Relaxed structures from a DFT study of the aqueous equilibrium [Zr(C4H4O6)(H2O)6]²⁺ ⇌ [Zr(C4H4O6)(OH)(H2O)4]⁺ + H2O + H⁺; ligand, in any protonation state: L-tartrate

They can include metastable forms and fragments. Learned potentials proposed many of the starting structures.

A dissolved species (4 C, 13 H, 11 O and 1 Zr atoms, charge +1, singlet), relaxed in B3LYP-D4 in a continuum of water:
29
pbc="F F F"
Zr 1.099 0.891 0.187
O 1.302 -0.02 -1.769
C 0.245 -0.31 -2.464
O 0.253 -0.891 -3.547
C -1.057 0.156 -1.785
O -0.728 0.93 -0.677
C -1.915 -1.062 -1.372
O -1.101 -2.007 -0.698
C -3.066 -0.535 -0.516
O -2.871 -0.667 0.795
O -4.051 -0.015 -1.001
H -1.644 0.735 -2.519
H -2.359 -1.508 -2.275
O 3.3 0.41 -0.201
O -0.47 1.036 1.864
O 2.265 1.008 2.214
O 1.512 2.81 0.047
O 0.992 -1.303 0.828
H -1.587 -2.835 -0.566
H -3.643 -0.311 1.278
H 3.906 0.309 0.551
H 3.514 -0.286 -0.845
H -1.291 0.58 1.599
H -0.264 0.75 2.769
H 2.287 0.218 2.78
H 2.045 1.751 2.8
H 2.231 3.362 0.383
H 0.2 -1.693 0.37
H 0.895 -1.503 1.772

A dissolved species (4 C, 15 H, 12 O and 1 Zr atoms, charge +1, singlet), relaxed in B3LYP-D4 in a continuum of water:
32
pbc="F F F"
Zr -0.531 -0.451 1.074
O -0.507 -2 -0.428
C 0.482 -2.11 -1.257
O 0.571 -2.972 -2.131
C 1.561 -1.035 -1.048
O 1.244 -0.28 0.077
C 1.653 -0.14 -2.298
O 0.442 0.531 -2.585
C 2.816 0.85 -2.162
O 2.52 2.114 -2.44
O 3.943 0.519 -1.85
H 2.532 -1.551 -0.935
H 1.896 -0.775 -3.165
O 0.77 1.153 2.246
O -2.561 -0.322 -0.162
O -0.678 1.623 -0.149
O 0.26 -1.555 2.549
O -2.153 -1.992 1.827
O -1.937 0.785 2.435
H 0.031 0.864 -1.759
H 1.572 2.162 -2.693
H 1.606 1.272 1.763
H 0.418 2.048 2.383
H -2.461 -0.447 -1.12
H -3.142 0.448 -0.048
H 0.026 2.272 0.02
H -1.506 2.129 -0.182
H 1.169 -1.369 2.826
H -2.133 -2.196 2.775
H -3.078 -1.816 1.592
H -2.86 0.492 2.518
H -1.966 1.75 2.326

A dissolved species (4 C, 15 H, 12 O and 1 Zr atoms, charge +1, singlet), relaxed in B3LYP-D4 in a continuum of water:
32
pbc="F F F"
Zr 1.141 -0.132 -1.958
O -2.134 -1.045 3.96
C -2.282 0.043 3.442
O -2.795 1.054 4.132
C -1.863 0.304 1.996
O -1.657 -0.931 1.341
C -0.587 1.194 1.957
O 0.493 0.58 2.614
C -0.29 1.527 0.49
O 0.662 0.866 -0.054
O -1.009 2.353 -0.1
H -2.676 0.842 1.484
H -0.808 2.137 2.478
O 2.098 -2.232 -2.404
O 2.53 -1.065 -0.068
O 0.626 -0.598 -3.824
O 2.771 0.915 -2.297
O -0.253 1.577 -2.475
O -0.491 -1.42 -1.048
H -2.91 1.865 3.602
H -1.374 -1.592 2
H 0.83 -0.137 2.052
H 1.718 -2.657 -3.191
H 2.139 -2.913 -1.711
H 2.636 -0.369 0.6
H 3.432 -1.323 -0.316
H 0.003 -0.192 -4.443
H 3.493 1.264 -1.756
H -0.931 1.489 -3.164
H -0.664 2.031 -1.682
H -0.911 -2.179 -1.479
H -0.939 -1.253 -0.179

A dissolved species (4 C, 11 H, 10 O and 1 Zr atoms, charge +1, singlet), relaxed in B3LYP-D4 in a continuum of water:
26
pbc="F F F"
Zr -0.403 1.078 0.277
O 1.598 0.25 0.227
C 1.889 -0.93 -0.23
O 3 -1.447 -0.172
C 0.69 -1.676 -0.832
O -0.267 -0.706 -1.279
C -0.03 -2.574 0.199
O 0.735 -3.725 0.441
C -0.375 -1.853 1.511
O -0.786 -0.625 1.413
O -0.28 -2.46 2.572
H 1.01 -2.305 -1.673
H -1.003 -2.834 -0.262
O 1.021 2.499 1.258
O -1.624 2.181 1.371
O 0.155 2.253 -1.545
O -2.309 0.954 -0.893
H -0.05 -0.411 -2.18
H 0.652 -3.931 1.39
H 1.968 2.459 1.042
H 0.785 3.428 1.419
H -1.432 2.65 2.196
H -0.521 2.665 -2.109
H 0.925 2.846 -1.531
H -2.95 1.683 -0.849
H -2.398 0.533 -1.765

A dissolved species with 12 outer waters (4 C, 37 H, 23 O and 1 Zr atoms, charge +1, singlet), relaxed in B3LYP-D4 in a continuum of water:
65
pbc="F F F"
Zr 1.082 1.197 -0.656
O 1.018 0.423 -2.685
C -0.106 0.248 -3.305
O -0.215 -0.159 -4.461
C -1.326 0.596 -2.44
O -0.888 1.268 -1.299
C -2.113 -0.688 -2.074
O -1.225 -1.691 -1.613
C -3.135 -0.267 -1.019
O -2.828 -0.615 0.205
O -4.121 0.393 -1.332
H -2.004 1.23 -3.036
H -2.661 -1.036 -2.963
O 3.089 0.322 -1.171
O -0.237 1.838 1.197
O 2.421 1.268 1.217
O 1.561 3.053 -0.943
O 0.565 -0.89 0.169
H -1.738 -2.516 -1.386
H -3.391 -0.134 0.91
H 3.723 0.381 -0.438
H 3.139 -0.627 -1.526
H -1.161 1.984 0.934
H -0.26 1.117 1.879
H 2.522 0.479 1.813
H 2.268 2.045 1.804
H 1.834 3.891 -0.501
H -0.141 -1.273 -0.424
H 0.188 -0.856 1.083
O 0.863 -2.999 -3.018
H 0.121 -2.521 -2.589
H 0.705 -3.934 -2.819
O -4.372 2.762 0.232
H -4.489 2.014 -0.387
H -3.534 3.179 -0.083
O 3.241 -2.181 -1.896
H 2.398 -2.465 -2.329
H 3.167 -2.53 -0.98
O 2.609 -0.894 2.833
H 3.312 -0.948 3.498
H 2.74 -1.656 2.213
O 2.599 -2.688 0.78
H 2.245 -3.59 0.965
H 1.824 -2.151 0.502
O -2.04 3.688 -0.926
H -1.587 2.822 -1.101
H -1.393 4.209 -0.427
O -2.647 -3.87 -1.057
H -3.078 -3.797 -0.19
H -2.12 -4.683 -1.002
O 1.554 3.52 2.542
H 1.491 3.649 3.501
H 0.685 3.172 2.256
O 2.205 5.276 0.517
H 2.042 4.779 1.352
H 3.151 5.484 0.526
O -0.068 -0.368 2.741
H -0.69 -0.792 3.35
H 0.843 -0.589 3.046
O -4.049 0.756 2.03
H -3.411 0.932 2.74
H -4.138 1.61 1.532
O 1.685 -5.244 1.288
H 0.956 -5.272 1.929
H 1.321 -5.662 0.492

A dissolved species with 12 outer waters (4 C, 37 H, 23 O and 1 Zr atoms, charge +1, singlet), relaxed in B3LYP-D4 in a continuum of water:
65
pbc="F F F"
Zr 1.105 0.487 -0.447
O 1.523 -0.134 -2.507
C 0.556 -0.393 -3.314
O 0.697 -0.886 -4.442
C -0.82 -0.033 -2.744
O -0.623 0.649 -1.542
C -1.671 -1.312 -2.531
O -0.922 -2.283 -1.836
C -2.929 -0.862 -1.789
O -2.876 -0.994 -0.473
O -3.869 -0.356 -2.38
H -1.352 0.597 -3.477
H -1.984 -1.689 -3.518
O 3.298 0.407 -0.757
O -0.656 0.138 0.963
O 1.978 0.328 1.703
O 1.27 2.466 -0.14
O 1.171 -1.771 -0.255
H -1.419 -3.142 -1.813
H -3.56 -0.374 -0.031
H 3.927 0.597 -0.014
H 3.739 -0.234 -1.391
H -1.396 -0.284 0.479
H -0.607 -0.278 1.868
H 1.913 -0.591 2.061
H 1.549 0.911 2.391
H 2.015 2.864 0.335
H 0.386 -2.107 -0.762
H 1.139 -2.133 0.663
O 1.329 -2.252 2.397
H 1.796 -2.938 2.897
H 0.547 -1.99 2.929
O -0.651 -0.714 3.524
H -1.559 -0.405 3.753
H -0.076 0.019 3.827
O -0.816 4.172 0.327
H -0.584 5.093 0.141
H -0.014 3.629 0.112
O 0.756 1.721 3.619
H -0.051 2.163 3.253
H 1.209 2.368 4.179
O 3.352 -1.54 -4.809
H 2.388 -1.335 -4.714
H 3.387 -2.431 -5.189
O -2.612 2.45 -0.943
H -1.908 1.793 -1.164
H -2.113 3.179 -0.517
O -2.964 0.701 4.067
H -3.855 0.454 3.777
H -2.689 1.435 3.479
O 4.553 -1.283 -2.366
H 4.106 -1.418 -3.241
H 4.577 -2.162 -1.957
O -4.251 0.921 0.567
H -4.007 1.015 1.501
H -3.68 1.581 0.084
O -1.546 2.44 2.355
H -1.347 1.706 1.737
H -1.425 3.241 1.801
O 4.709 0.874 1.495
H 3.805 0.778 1.866
H 4.942 1.806 1.629
O -2.317 -4.58 -1.821
H -2.816 -4.706 -0.998
H -1.761 -5.373 -1.894

A dissolved species with 12 outer waters (4 C, 39 H, 24 O and 1 Zr atoms, charge +1, singlet), relaxed in B3LYP-D4 in a continuum of water:
68
pbc="F F F"
Zr -0.686 -0.934 0.785
O -0.399 -2.748 -0.446
C 0.657 -2.909 -1.171
O 0.883 -3.896 -1.873
C 1.632 -1.726 -1.088
O 1.186 -0.82 -0.133
C 1.741 -1.051 -2.469
O 0.553 -0.373 -2.832
C 2.939 -0.103 -2.552
O 2.697 1.05 -3.164
O 4.048 -0.378 -2.136
H 2.627 -2.134 -0.837
H 1.93 -1.828 -3.227
O 0.295 0.739 2.061
O -2.386 -1.02 -0.749
O -0.624 1.027 -0.641
O 0.123 -1.968 2.336
O -2.425 -2.374 1.549
O -2.27 0.331 1.765
H 0.184 0.111 -2.054
H 1.744 1.079 -3.405
H 1.245 0.929 1.925
H -0.174 1.603 2.16
H -2.182 -1.327 -1.671
H -2.98 -0.233 -0.826
H 0.09 1.704 -0.504
H -1.45 1.513 -0.789
H 1.036 -1.726 2.607
H -2.254 -2.754 2.446
H -2.583 -3.147 0.949
H -3.232 0.097 1.706
H -2.167 1.302 1.913
O -2.524 -4.416 -0.244
H -3.159 -4.262 -0.961
H -1.701 -3.95 -0.524
O -4.045 1.121 -0.919
H -4.025 1.601 -1.762
H -3.845 1.792 -0.247
O 1.376 2.821 -0.219
H 1.909 2.277 0.396
H 2.027 3.139 -0.886
O 2.875 0.769 1.152
H 2.402 0.16 0.523
H 3.688 1.092 0.69
O -1.446 2.821 2.277
H -1.199 3.553 1.649
H -1.605 3.233 3.139
O 5 1.679 -0.349
H 4.59 2.446 -0.803
H 4.922 0.965 -1.01
O -0.507 4.64 0.548
H -1.053 4.796 -0.238
H 0.222 4.044 0.244
O -1.487 -3.272 3.955
H -0.748 -2.778 3.497
H -1.753 -2.709 4.697
O -4.723 -0.741 1.552
H -4.14 -1.527 1.483
H -4.975 -0.537 0.637
O 2.801 -1.311 3.024
H 2.872 -0.965 3.926
H 2.965 -0.535 2.441
O -1.753 -1.838 -3.243
H -0.891 -1.363 -3.267
H -2.289 -1.429 -3.939
O 3.452 3.489 -1.899
H 3.332 2.829 -2.608
H 3.633 4.332 -2.342

A dissolved species with 12 outer waters (4 C, 39 H, 24 O and 1 Zr atoms, charge +1, singlet), relaxed in B3LYP-D4 in a continuum of water:
68
pbc="F F F"
Zr -0.357 -0.313 0.501
O -0.02 -2.094 -0.764
C 1.008 -2.147 -1.547
O 1.246 -3.068 -2.331
C 1.935 -0.931 -1.406
O 1.479 -0.119 -0.379
C 1.995 -0.13 -2.721
O 0.764 0.496 -3.034
C 3.129 0.901 -2.67
O 2.812 2.126 -3.076
O 4.257 0.635 -2.303
H 2.951 -1.316 -1.209
H 2.243 -0.813 -3.55
O 0.719 1.282 1.779
O -2.01 -0.36 -1.074
O -0.455 1.746 -0.766
O 0.443 -1.345 2.135
O -1.919 -1.865 1.168
O -1.963 0.856 1.601
H 0.381 0.925 -2.231
H 1.869 2.137 -3.346
H 1.559 1.635 1.386
H 0.184 2.073 2.019
H -1.806 -0.683 -1.988
H -2.535 0.464 -1.191
H 0.077 2.532 -0.484
H -1.366 2.075 -0.91
H 1.07 -0.775 2.606
H -1.998 -2.058 2.13
H -2.803 -1.966 0.744
H -2.91 0.684 1.353
H -1.847 1.826 1.709
O -1.416 -1.105 -3.623
H -1.982 -0.646 -4.261
H -0.584 -0.577 -3.586
O -4.48 0.4 0.735
H -5.234 0.452 1.341
H -4.494 -0.507 0.355
O -1.397 -2.312 3.822
H -1.697 -1.607 4.417
H -0.606 -1.935 3.351
O 2.308 -3.158 1.398
H 1.566 -2.551 1.666
H 2.398 -3.785 2.13
O -2.303 -3.348 -1.885
H -2.23 -2.825 -2.703
H -1.515 -3.045 -1.381
O 0.873 3.981 0.076
H 1.073 4.69 -0.553
H 1.736 3.647 0.4
O -3.256 2.082 -1.097
H -3.761 2.328 -1.887
H -3.904 1.703 -0.464
O 3.042 2.395 0.88
H 3.593 1.905 1.549
H 3.294 2.01 0.027
O -1.022 3.409 1.994
H -0.455 3.877 1.341
H -1.075 3.977 2.777
O -4.234 -2.243 -0.252
H -3.641 -2.661 -0.93
H -4.81 -2.952 0.071
O 4.405 0.856 2.629
H 4.399 -0.024 2.17
H 3.879 0.725 3.432
O 4.456 -1.47 1.209
H 5.246 -1.995 1.405
H 3.697 -2.102 1.297
